DFT results

compound  symmetry  system  method  calculated band-gap energy [eV]
KAuCl2  C2/m  (100) surface, 12.2 Å film  HSE06 hybrid DFT  5.03
tetragonal AgAu4Nb  P4/mmm  -  r2SCAN+SOC  0.00
La2AgSi2  C2/m  -  HSE06 hybrid DFT  0.00
PtSi  -  (110) slab, ≈8-Å-thick layer  DFT (PBEsol)  0.00